BEEF-vdW run on Fe4Pd3Ni (space group I4/mmm) finished: density of states N(E) averaged over approximately E_F ± 0.4 eV = 0.726 states/eV per atom, spin polarisation near the Fermi level = -58.55 %, maximum spin magnetic moment on a single atom = 2.845 μB
TM run on Pt3Ag5 (space group P4/mmm), neutral point defect Vac_Ag (site 1 of 3), supercell size: 32 atoms (remark: doubtful) finished: density of states N(E) averaged over approximately E_F ± 0.4 eV = 0.739 states/eV per atom
GGA-PBEsol run on HfZr3N2 (space group Amm2), C substituting for N (next to 1 Hf and 5 Zr), 1 in 8 finished: density of states N(E) averaged over approximately E_F ± 0.4 eV = 0.519 states/eV per atom
TM run on ZrAuGe2 (space group P4/nmm), Si substituting for Ge (next to 4 Ge and 4 Zr), 1 in 16 finished: density of states N(E) averaged over approximately E_F ± 0.4 eV = 0.444 states/eV per atom
r2SCAN meta-GGA run on D019 WIr3 (space group P63/mmc), Cu substituting for W, 1 in 6 finished: density of states N(E) averaged over approximately E_F ± 0.4 eV = 0.538 states/eV per atom
r2SCAN+SOC run on Y2Pd4CuGa3 (space group P-4m2), neutral Ga-on-Cu antisite, 40-atom cell finished: density of states N(E) averaged over approximately E_F ± 0.4 eV = 0.510 states/eV per atom
DFT-LDA run on famatinite (Cu3SbS4), point defect Si_S, 1/16 substitution finished: density of states N(E) averaged over approximately E_F ± 0.4 eV = 0.319 states/eV per atom
r2SCAN+D3(BJ) run on HfTaS2Te2 (space group P3m1), neutral point defect Vac_Hf, supercell size: 24 atoms finished: density of states N(E) averaged over approximately E_F ± 0.4 eV = 0.495 states/eV per atom
BEEF-vdW run on CaAg2TeSe4 (space group Imma), neutral Te-on-Ca antisite, 32-atom cell finished: density of states N(E) averaged over approximately E_F ± 0.4 eV = 0.253 states/eV per atom
SCAN run on RuRhPt2Al4 (space group P4mm) finished: density of states N(E) averaged over approximately E_F ± 0.4 eV = 0.258 states/eV per atom
r2SCAN meta-GGA run on CaNi3Si2 (space group P6/mmm), neutral point defect Ni_Si, supercell size: 36 atoms finished: density of states N(E) averaged over approximately E_F ± 0.4 eV = 0.518 states/eV per atom
r2SCAN meta-GGA run on Pt6CoAl2 (space group Fmmm) (remark: doubtful) finished: density of states N(E) averaged over approximately E_F ± 0.4 eV = 0.419 states/eV per atom, spin polarisation near the Fermi level = -16.30 %
BLYP run on WP2 (space group Cmc21), point defect Zn_W, 1/12 substitution finished: density of states N(E) averaged over approximately E_F ± 0.4 eV = 0.236 states/eV per atom
HSE12 run on La3Rh2CuIn3 (space group P31m), neutral point defect La_In, supercell size: 27 atoms finished: density of states N(E) averaged over approximately E_F ± 0.4 eV = 0.467 states/eV per atom
GGA-PBEsol run on Ba2RuSnO6 (space group Fm-3m), neutral point defect Sn_i, supercell size: 30 atoms finished: density of states N(E) averaged over approximately E_F ± 0.4 eV = 0.316 states/eV per atom, spin polarisation near the Fermi level = -59.74 %, net spin magnetisation per cell = 4 μB, maximum spin magnetic moment on a single atom = 0.897 μB
r2SCAN+SOC run on Sc3AgRh2Ge3 (space group Amm2) finished: density of states N(E) averaged over approximately E_F ± 0.4 eV = 0.483 states/eV per atom
GGA-PBEsol run on TaWSe4 (space group P-6m2), point defect Sb_W, 1/4 substitution finished: density of states N(E) averaged over approximately E_F ± 0.4 eV = 0.492 states/eV per atom
MS-B86bl run on NbW5CN5 (space group Pm) finished: density of states N(E) averaged over approximately E_F ± 0.4 eV = 0.408 states/eV per atom
GGA-PBEsol run on UNi2P2 (space group I4/mmm), neutral point defect P_Ni, supercell size: 25 atoms finished: density of states N(E) averaged over approximately E_F ± 0.4 eV = 1.234 states/eV per atom, spin polarisation near the Fermi level = 33.76 %, net spin magnetisation per cell = 6.238 μB, maximum spin magnetic moment on a single atom = 1.148 μB
vdW-DF3-opt2 run on Mn2Fe5Co (space group R3m), point defect Ni_Fe (site 5 of 5), 20% Ni substitution finished: density of states N(E) averaged over approximately E_F ± 0.4 eV = 1.592 states/eV per atom
HSE06 hybrid DFT run on NiCu3O6 (space group Cmmm), point defect N_O (4-fold site), 1/18 substitution (remark: doubtful: the cell's symmetry or starting geometry may have kept it from a lower structure) finished: density of states N(E) averaged over approximately E_F ± 0.4 eV = 0.041 states/eV per atom, spin polarisation near the Fermi level = -6.70 %, net spin magnetisation per cell = 10 μB, maximum spin magnetic moment on a single atom = 1.063 μB
AM05 run on Zr3RhCu2Al3 (space group P31m) finished: density of states N(E) averaged over approximately E_F ± 0.4 eV = 0.795 states/eV per atom
r2SCAN meta-GGA run on nine-layer rhombohedral BaRuO3, point defect In_Ru (site 1 of 2), 1/6 substitution finished: density of states N(E) averaged over approximately E_F ± 0.4 eV = 0.572 states/eV per atom
HSE03 run on Zr4PtCu (space group P4/mmm), point defect Co_Pt, 1/4 substitution finished: density of states N(E) averaged over approximately E_F ± 0.4 eV = 0.580 states/eV per atom, spin polarisation near the Fermi level = -1.37 %, net spin magnetisation per cell = 1.285 μB, maximum spin magnetic moment on a single atom = 1.876 μB